Task: estimate the r²SCAN result for hexagonal TiMo₂In₂C₂ in #194.
Answer: D_calc 8.08 g cm⁻³, energy relative to competing phases 24 meV per atom, energy of cohesion 5.50 eV per atom and total DOS at the Fermi energy 0.42 per eV per atom

Task: estimate the r²SCAN result for triclinic CuZn₁₄Ga₃Al₆TaV₇N₃₂ in #1.
Answer: D_calc 5.35 g cm⁻³, energy relative to competing phases 27 meV per atom and energy of cohesion 4.67 eV per atom

Task: estimate the r²SCAN+U+rVV10 result for cubic Mg₃NiO₄ in #221.
Answer: D_calc 4.41 g cm⁻³ and energy relative to competing phases -5 meV per atom

Q: What does r²SCAN give for trigonal barium manganese tantalate in #164?
A: The D_calc is 7.68 g cm⁻³, the energy relative to competing phases is -52 meV per atom and the energy of cohesion is 6.55 eV per atom.
Experimentally, it has a density of 7.709 g/cm³ (perovskite, theoretical density from lattice constants).

Task: estimate the r²SCAN result for tetragonal BaMn₄FeGe₂Sb in #123.
Answer: D_calc 6.30 g cm⁻³, energy relative to competing phases 73 meV per atom, energy of cohesion 3.67 eV per atom and total DOS at the Fermi energy 0.20 per eV per atom

Task: estimate the r²SCAN+rVV10 result for monoclinic Ba₁₁Sb₄Te₅ in #9.
Answer: D_calc 5.16 g cm⁻³, energy relative to competing phases 81 meV per atom and energy of cohesion 4.07 eV per atom

Task: estimate the r²SCAN result for monoclinic Bi₁₅CuTi₁₅MoO₅₆ in #5.
Answer: D_calc 7.21 g cm⁻³, energy relative to competing phases 24 meV per atom and energy of cohesion 5.47 eV per atom

Q: What does r²SCAN+rVV10 give for Lu3Pd in Pnma?
A: The D_calc is 10.52 g cm⁻³, the energy relative to competing phases is 14 meV per atom, the energy of cohesion is 5.03 eV per atom and the total DOS at the Fermi energy is 0.94 per eV per atom.